DFT results

At the ωB97X-D3(BJ) level, gaseous V(O)Et3⁻ (doublet, anion of: triethyloxovanadium) shows a lowest Hirshfeld spin population on one ethyl ligand of 0.02 and a highest Hirshfeld spin population on one ethyl ligand of 0.03.